Formula  Symmetry  Method  Result  experimental value
SrO2  I4/mmm  DD-r2SCANH with spin-orbit coupling  difference between the lowest direct and fundamental band gaps (E_dir − Eg) in DD-r2SCANH 0.00 eV  -
NbRuGe  Ima2  r2SCAN  total magnetic moment per atom 0.0 μ_B/atom  -
beryllium tetraboride  Pnnm  PBE  crystal density 2.50 g/cm3; atomisation energy per atom 5.62 eV/atom; total DOS at the Fermi energy 0.13 per eV per atom  BeB4 (tetragonal): density 2.57 g/cm³ (300 K, pycnometric)
K2HgPdF6  Fm-3m  r2SCAN  total magnetic moment per atom 0.0 μ_B/atom  -